Q: What does RPBE give for P diffusion along the Σ7 (321)[-111] symmetric tilt grain boundary in fcc Rh (remark: the same calculation in r2SCAN missed its lab check)?
A: The substitutional P energy relative to the most stable P site there is 0.10 eV, the E(P_Rh + V_Rh pair) − E(most stable P state there) is 0.76 eV and the ΔE_int for P (interstitial or interstitialcy, relative to the most stable P state there) is 0.00 eV.